Computed values

formula	space group	case	theory	result
K2Li4LaAcAs4	C2/m	-0.5% biaxial strain in the (001) plane	PBEsol	minimum optical phonon frequency ω<sub>min</sub> at the Γ point (imaginary modes negative) 67.63 1/cm
BaInO<sub>6</sub>I	#149	-	HSE06	minimum optical phonon frequency ω<sub>min</sub> at the Γ point (imaginary modes negative) 93.27 1/cm
ordered GeSe<sub>0.5</sub>Te<sub>0.5</sub>	#160	-1.5% uniaxial strain along [1-100]	r2SCAN+rVV10	minimum optical phonon frequency ω<sub>min</sub> at the Γ point (imaginary modes negative) 51.92 1/cm
hafnium tin oxide HfSnO<sub>4</sub>	#113	-	PBEsol	minimum optical phonon frequency ω<sub>min</sub> at the Γ point (imaginary modes negative) 93.75 1/cm; average lattice thermal conductivity at 300 K 17.86 W/m·K; κ<sub>L</sub>,c(300 K) 21.64 W/m·K